First-principles data

DFT (r2SCAN) gives the (311) face of monoclinic Nd2HgO4 (space group No. 12) (NdO-terminated, with O beneath) a surface energy of 0.9 J/m2. hybrid DFT (HSE06) gives O on F's site next to O on F's site in CaF2 (space group Fm-3m) (remark: the host may rearrange around O_F(+1)) a binding energy (positive if they attract) (O_F(+1) + O_F(+1) → O_F–O_F(+2)) of 3.87 eV and a binding energy (positive if they attract) (O_F(0) + O_F(+1) → O_F–O_F(+1)) of 3.75 eV. DFT (r2SCAN) gives the (01-11) face of trigonal LiYbCu2P2 (space group No. 164) (Cu-terminated, with P beneath) a work function of 4.2 eV. DFT (r2SCAN) predicts that the (100) face of orthorhombic YbNi (space group No. 62) (Yb-terminated, with Ni beneath) has a moment within spheres of topmost atoms (Yb) of 0.19 μB.